With harmonic transition-state theory on rev-vdW-DF2, we obtain for the reaction Rh(C2H4)2(Cp)* → Rh(C2H4)(Cp)* + C2H4* on Rh(111) precovered with 1.9 (Cp) per nm² (1.57 nm² cell) (remark: this method missed its lab check on clean surfaces' barriers; any barrier to entering the layer is left out; only an estimate, as no saddle converged; may be too fast, as any rise to the separated fragments isn't counted) a log10 of the reactive sticking coefficient at 300 °C, neglecting site blocking by the layer of -3.1.

With harmonic transition-state theory on optB88-vdW//rev-vdW-DF2, we obtain for the dissociation of adsorbed H2O into adsorbed OH and H on O-precovered Ru(10-15) (13.3 O atoms per nm²) (slab cell with a surface area of 1.35 nm²) (remark: the same calculation in rev-vdW-DF2 missed its lab check on clean surfaces' barriers; the barrier may be too high, as the path starts above the reactants' lowest state; the layer rearranges into a higher form than its reference, and a lower one may exist; the search may have missed a lower arrangement of the layer) a log10 of the reactive sticking coefficient at 300 °C, neglecting site blocking by the layer of -13.4.

Calculations on Mo(C6H6)(CO)3* dissociation into Mo(C6H6)(CO)2* and CO* on O-precovered Mo(110) (11.4 O/nm²) (slab cell with a surface area of 1.75 nm²) with harmonic transition-state theory on optB88-vdW//rev-vdW-DF2 (remark: the same calculation in rev-vdW-DF2 missed its lab check on clean surfaces' barriers; the layer has a lower arrangement that the search missed; the layer rearranges into a higher form than its reference, and a lower one may exist) yield a log10 of the reactive sticking coefficient at 300 °C, neglecting site blocking by the layer of 0.0.

With harmonic transition-state theory on rev-vdW-DF2, we obtain for the reaction AlH3(N(CH3)3)* → AlH3* + N(CH3)3* on Al-terminated θ-CuAl2(001) precovered with 21.9 Cu per nm² (slab cell with a surface area of 1.46 nm²) (remark: this method missed its lab check on clean surfaces' barriers; the layer has a lower arrangement that the search missed; the barrier may be far too high, as the path may not begin at the reactant's lowest pose; the surface itself rearranges; counts from the reactant's rearranged layer; the top may be too high, as its layer is in a higher form than the reactant's; the layer is metastable; may be too fast, as any rise to the separated fragments isn't counted) a log10 of the reaction probability per incident gas molecule at 300 °C of 0.0.

With harmonic transition-state theory on RPBE//rev-vdW-DF2, we obtain for the reaction Ir(MeCp)(cod)* → Ir(cyclo[C(CH2)CHCHCHCH])(cod)* + H* on Ir(111) precovered with 0.6 (MeCp) per nm² (1.61 nm² cell, cod: 1,5-cyclooctadiene) (remark: any barrier to entering the layer is left out; may be too fast, as any rise to the separated fragments isn't counted) a log10 of the reactive sticking coefficient at 300 °C, neglecting site blocking by the layer of -16.5.

Calculations on the dissociation of adsorbed SiH2I2 into adsorbed SiH2I and I on O-covered, Si-terminated tetragonal MoSi2(112) (12.1 O nm⁻²) (slab cell with a surface area of 1.24 nm²) with harmonic transition-state theory on optB88-vdW//rev-vdW-DF2 (remark: the same calculation in rev-vdW-DF2 missed its lab check on clean surfaces' barriers; the layer has a lower arrangement that the search missed; the barrier may be too high, as the path starts above the reactants' lowest state; the surface itself rearranges; the layer rearranges into a higher form than its reference, and a lower one may exist; may include a further rebuilding of the surface) yield a log10 of the reactive sticking coefficient at 300 °C, neglecting site blocking by the layer of -32.3.

Calculations on the reaction C2H2* → CHC* + H* on Al/Ni-terminated NiAl(110) precovered with 3.2 I per nm² (0.94 nm² cell) with harmonic transition-state theory on rev-vdW-DF2 (remark: this method missed its lab check on clean surfaces' barriers; the barrier may be too high, as the path starts above the reactants' lowest state; any barrier to entering the layer is left out) yield a log10 of the reactive sticking coefficient at 300 °C, neglecting site blocking by the layer of 0.0.

Calculations on the reaction Al(CH3)3* → Al(CH3)2* + CH3* on Al-terminated RuAl(100) precovered with 22.3 Ru per nm² (1.07 nm² cell) with harmonic transition-state theory on optB88-vdW//rev-vdW-DF2 (remark: the same calculation in rev-vdW-DF2 missed its lab check on clean surfaces' barriers; the program warned about an electronic state; the layer is metastable; no saddle was found on the path; may be too fast, as any rise to the separated fragments isn't counted) yield a log10 of the reaction probability per incident gas molecule at 300 °C of 0.0.

With harmonic transition-state theory on RPBE//rev-vdW-DF2, we obtain for the reaction AlH3(N(CH3)3)* → AlH2(N(CH3)3)* + H* on Al/Sc-terminated Al3Sc(111) precovered with 16.4 Al per nm² (1.16 nm² cell) (remark: the barrier may be too high, as the path starts above the reactants' lowest state; the surface itself rearranges; may be too fast, as any rise to the separated fragments isn't counted) a log10 of the reaction probability per incident gas molecule at 300 °C of -5.5.